Calculated properties

isotropic Eliashberg theory in PBEsol gives Zr2Ti2Cu3 (P6/mmm) a superconducting temperature by isotropic Eliashberg theory of 7.7 K.